DFT results

Within PBEsol at r2SCAN's lattice, a vacant Ge site complexed with Si replacing Ge in tetragonal germanium oxide (charge -4, C1 but nearly Cs symmetry, local vibrational mode: the only one, mostly of atoms other than the defect's Si) (remark: its lab check passed, but had no case like this) is found to have a harmonic wavenumber of 952 cm-1.

vacancy-compensated Y-doped Pca2₁ ZrO₂ (Y on 6.25% of cation sites, vacancies on 1.56% of O sites) with the dopants filling adjacent cation planes normal to b in turn (stress: 0, cell: Zr₃₀Y₂O₆₃, polarization switching: homogeneous, path: via tetragonal) was studied in r2SCAN+rVV10, where its P_s = ΔP/2 along the c axis equals 47.9 μC/cm2, its mean anion displacement relative to the cations equals 0.527 Å and its anion effective charge Z_eff averaged over its displacement equals -1.98 e.

(Ga + W)-doped rutile TiO₂ (8-f.u. cell, Ti sites substituted with 2 Ga and 1 W) (lowest-energy config. found, stress σ = 0, s.g. C2) was studied in r2SCAN+rVV10 (remark: not checked against measurements), where its O-projected weight of the valence band edge equals 0.98, its relative contribution of Ti orbitals to the CB edge equals 0.51, its relative contribution of W orbitals to the CB edge equals 0.31 and its relative contribution of O orbitals to the CB edge equals 0.14.

Within PBE0-D3(BJ)/SMD//B3LYP-D4, aqueous-phase rupture of the Si–O linkage by HF in SiF₃-OAs(OH)₂ (a cluster mimicking oxide doped with arsenic) (3 additional explicit H₂O, etchant at 1 mol L⁻¹, associative reaction path) (remark: this method missed its lab check; in ωB97M-V/SMD it lies below a neighboring minimum, so is no barrier from that side) is found to have a Gibbs free energy of TS3 (H transfer) relative to the separated reactants at 25 °C of 7.7 kJ mol⁻¹ and a ΔG(TS4) vs. separated reactants (H transfer, 25 °C) of 7.7 kJ mol⁻¹.